ZrPt (No. 51) (on the lattice of TiPt) was studied in r2SCAN, where its wavenumber of the lowest-lying optical phonon at the Brillouin zone centre (negative if imaginary) equals 77.70 cm⁻¹.

Within PET-OMat-S (machine-learned potential), Ba2LiAuAs2 (P-6m2) (+2% biaxial strain in the (10-10) plane) is found to have a wavenumber of the lowest-lying optical phonon at the Brillouin zone centre (negative if imaginary) of 55.48 cm⁻¹.

MgAg2SiTe4 (I-42m) was studied in MACE-MPA-0 (machine-learned potential), where its wavenumber of the lowest-lying optical phonon at the Brillouin zone centre (negative if imaginary) equals 37.04 cm⁻¹.

Within PBEsol, LiSnP (No. 186) is found to have a wavenumber of the lowest-lying optical phonon at the Brillouin zone centre (negative if imaginary) of 65.17 cm⁻¹.

Within SG4, Cu2ZrAs2 (No. 164) is found to have a wavenumber of the lowest-lying optical phonon at the Brillouin zone centre (negative if imaginary) of 85.72 cm⁻¹.

Within PBEsol, Ir2TiAl4 (No. 166) (on the lattice of Ir2CuAl4) is found to have a wavenumber of the lowest-lying optical phonon at the Brillouin zone centre (negative if imaginary) of 89.07 cm⁻¹.

Within PBEsol+D3, SbNS2Cl6 (No. 71) (at 2 GPa) is found to have a wavenumber of the lowest-lying optical phonon at the Brillouin zone centre (negative if imaginary) of -33.21 cm⁻¹.

ordered Ga0.8Al0.2P0.8As0.2 (No. 44) (+1.6% biaxial strain in the (010) plane, other dimensions held) was studied in r2SCAN, where its wavenumber of the lowest-lying optical phonon at the Brillouin zone centre (negative if imaginary) equals 72.60 cm⁻¹, its orientationally averaged electronic relative permittivity ε_r,∞ equals 9.467 and its direction-averaged n(0) equals 3.077.

Within r2SCAN, NbMo2Si6 (C222) (+2% biaxial strain in the (001) plane, other dimensions held) is found to have a wavenumber of the lowest-lying optical phonon at the Brillouin zone centre (negative if imaginary) of 178.8 cm⁻¹.

ordered Cs0.5Rb0.5CdBi (No. 99) was studied in PBEsol, where its wavenumber of the lowest-lying optical phonon at the Brillouin zone centre (negative if imaginary) equals 21.08 cm⁻¹.

NbSi2C3 (P63mc) was studied in MACE-MPA-0 (machine-learned potential), where its wavenumber of the lowest-lying optical phonon at the Brillouin zone centre (negative if imaginary) equals 65.26 cm⁻¹.

CoGeN2 (No. 194) was studied in LDA, where its wavenumber of the lowest-lying optical phonon at the Brillouin zone centre (negative if imaginary) equals 71.47 cm⁻¹.

Within PBEsol, K3ClBr2 (No. 164) is found to have a wavenumber of the lowest-lying optical phonon at the Brillouin zone centre (negative if imaginary) of 56.40 cm⁻¹.

Within PBEsol, CrB-type ScSi (Cmcm) (at 7.5 GPa) is found to have a wavenumber of the lowest-lying optical phonon at the Brillouin zone centre (negative if imaginary) of 200.3 cm⁻¹.

BiO2 (C2/c) (-2.4% uniaxial strain along [100], other dimensions held) was studied in PBEsol, where its wavenumber of the lowest-lying optical phonon at the Brillouin zone centre (negative if imaginary) equals 56.82 cm⁻¹.

YLu3Sb2Te2 (No. 8) was studied in r2SCAN, where its wavenumber of the lowest-lying optical phonon at the Brillouin zone centre (negative if imaginary) equals 63.14 cm⁻¹.